Calculated properties

When the reaction O-[C3H9Si]* + MoO2Cl2 → O-MoOCl2(O[C3H9Si])* at a full inhibitor layer of (dimethylamino)trimethylsilane (bound by SiMe3(NMe2) + H* → SiC3H9* + C2H7N; 2.7 per nm²) on native oxide of molybdenum, modeled as amorphous MoO₃ with 4.1 OH per nm² (1.46 nm² periodic slab, gas held at 10 Pa) is calculated with transition-state theory on HSE06-D3(BJ)//r2SCAN+rVV10 (remark: not checked against measurements; from a constrained structure, not a true saddle; one patch of a glass that a learned potential made; the product can fall back, so it assumes a further step that takes 1 s; with estimated vibrations), the log10 of the net rate per site in s⁻¹ at 250 °C, for this reaction in the absence of competing ones is -11.3, the log10 of the net rate per site in s⁻¹ at 400 °C, for this reaction in the absence of competing ones is -11.9 and the log10 of the net rate per site in s⁻¹ at 550 °C, for this reaction in the absence of competing ones is -12.3. When the reaction Ru(tmm)(CO)3 → Ru(tmm)(CO)2* + CO (Ru(tmm)(CO)3 = tricarbonyl(trimethylenemethane)ruthenium) at a full inhibitor layer of (dimethylamino)trimethylsilane (bound by SiMe3(NMe2) + H* → SiC3H9* + C2H7N; 2.5 per nm²) on amorphous Si₂N₂O surface model with NH₂, OH and NH groups at respective areal densities of 1.7, 3.4 and 3.4 nm⁻² (1.18 nm² periodic slab, gas held at 10 Pa) is calculated with transition-state theory on r2SCAN+rVV10 (remark: not checked against measurements; a spectator ligand has slipped on or left its metal; from a constrained structure, not a true saddle; its edge-sharing tetrahedra may be unusually reactive; one patch of a glass that a learned potential made; the slab has a lower form; with estimated vibrations), the Arrhenius activation energy for reaction from the adsorbed state (250 °C) is 2.78 eV, the log10 A (s⁻¹), reaction from the adsorbed state, 250 °C is 13.7, the log10 k_fwd (k_fwd in s⁻¹, adsorbed reactant) at 250 °C is -13.1, the log10(k_rev/s⁻¹) at 250 °C is 10.9 and the lg of the reactive collision probability at the surface at 250 °C is -27.1. We ran rev-vdW-DF2 on P-covered Mo(110) surface (atomic P adlayer) (simulation cell of 1.12 nm² in the surface plane) (remark: at best metastable in rev-vdW-DF2) and found that its integral formation energy per adsorbate at 16.9 nm⁻², PH₃(g)/H₂(g) references is -1.08 eV. We ran a collision-limit estimate on ωB97M-V//PBE0-D3(BJ) on the gas-phase reaction MgCp2(NH3) → MgCp2 + NH3 (remark: not checked against measurements) and found that its upper-bound log10 k(p→∞) at 200 °C, with k in s⁻¹ is 11.9, its upper-bound log10 k(p→∞) at 300 °C, with k in s⁻¹ is 12.6 and its upper-bound log10 k(p→∞) at 400 °C, with k in s⁻¹ is 13.1. We ran HISS on an O vacancy with added F near the interface of amorphous Al2O3 on amorphous InGaZn4O7 (5.2 Å into the amorphous Al2O3 from interface 1) (remark: one site in one model; shallow levels aren't counted; includes a wider rearrangement of the stack) and found that its stable charge q between the valence and conduction band edges of a-InGaZn₄O₇ is 1 e. When a C atom (bonded to 2 H, C and S) of intact adsorbed EtSH on a-HfO₂ with OH coverage of 6.7 nm⁻² (0.84 nm⁻² coverage) is calculated with r2SCAN on r2SCAN+rVV10 geometries (remark: one small patch, and a learned potential made the glass), the Bader atomic charge q(C) in the electronic ground state is -0.06 e, the Bader charge of C with the core hole (hole charge included) is -1.08 e and the core-hole-induced increase in the adsorbate's Bader electron count (overestimates CT) is 0.15. We ran PBEsol on HSE06 geometries on a vacancy of Si next to interstitial O in diamond cubic Si (Fd-3m) (charge +1, spin 1/2, about C2v symmetry, nucleus: Si with 4 Si at 2.35 to 2.37 Å, 3.63 Å from the atom with the most spin, mean of 4 alike) (remark: another electronic state than HSE06's) and found that its N↑ − N↓ in the atom's Voronoi cell is 0.010 electrons. When a neutral Te atom interacting with a neutral Bi atom in vacuum (pair energy minus the sum of the isolated-atom energies, lowest state found) is calculated with scalar-relativistic MP2 (remark: not checked against measurements; lacks spin-orbit coupling, which matters here), the V(r = 1.2 Å) is 161.4 eV, the V(r = 1.3 Å) is 106.6 eV, the V(r = 1.4 Å) is 71.11 eV, the V(r = 1.5 Å) is 47.55 eV, the V(r = 1.6 Å) is 31.56 eV and the V(r = 1.8 Å) is 12.85 eV.